Computed values

PBE0-D3(BJ)//ωB97X-D3(BJ) run on pre-abstraction complex for SiH3N(CH3)2 + Br → SiH2N(CH3)2 + HBr (gas phase), multiplicity = 2 (remark: not checked against measurements) finished: enthalpy change from the free reactants at 298 K = -66.6 kJ/mol
r2SCAN-D4//ωB97X-D3(BJ) run on pre-reaction complex of the gas-phase ligand exchange Ni(CH2CHCH2)2 + Ga(CH3)3 → Ni(CH2CHCH2)(CH3) + Ga(CH2CHCH2)(CH3)2, S = 0 (remark: not checked against measurements) finished: enthalpy change from the free reactants at 298 K = -28.1 kJ/mol
PBE0-D3(BJ)//ωB97X-D3(BJ) run on pre-reaction complex of the gas-phase protolysis In(CH3)2F + HF → In(CH3)F2 + CH4, S = 0 (remark: not checked against measurements) finished: enthalpy change from the free reactants at 298 K = -69.3 kJ/mol
ωB97M-V//ωB97X-D3(BJ) run on intermediate in the gas-phase ligand-exchange reaction RhHF5 + SiH4 → RhH2F4 + SiH3F, S = 3/2, reacting bonds limited to Rh-F (old) and Si-F (new) (remark: not checked against measurements; a species has a lower, rearranged form) finished: enthalpy change from the free reactants at 298 K = -244.0 kJ/mol
PW6B95-D3(BJ)//ωB97X-D3(BJ) run on pre-reaction complex of the gas-phase protolysis Ta(CH3O)2F3 + CH3OH → Ta(CH3O)3F2 + HF, S = 0 (remark: not checked against measurements) finished: enthalpy change from the free reactants at 298 K = -84.4 kJ/mol
PW6B95-D3(BJ)//ωB97X-D3(BJ) run on the product complex of the gas-phase reaction MoO2(acac)2 + SiH(NH2)3 → MoH(O)2(acac) + Si(NH2)3(OC(CH3)(CHC(O)(CH3))), singlet; second reactant: a molecular model of a hydride on nitride; surface modeled: silicon nitride; acac: acetylacetonate (remark: not checked against measurements) finished: enthalpy change from the free reactants at 298 K = -39.4 kJ/mol
PBE0-D3(BJ)//ωB97X-D3(BJ) run on product complex of the gas-phase protolysis Ru(Me-amd)2(CO)2 + (CH3)2NNH2 → Ru(CH3N(CH3)NH)(Me-amd)(CO)2 + HMe-amd, singlet; HMe-amd: N,N'-dimethylacetamidine, Me-amd: N,N'-dimethylacetamidinate (remark: not checked against measurements) finished: enthalpy change from the free reactants at 298 K = -29.5 kJ/mol
r2SCAN-D4//ωB97X-D3(BJ) run on reactant complex of the gas-phase insertion NbH3Cp2 + SiCl2 → NbH2(SiHCl2)Cp2, S = 0 (remark: not checked against measurements) finished: enthalpy change from the free reactants at 298 K = -88.5 kJ/mol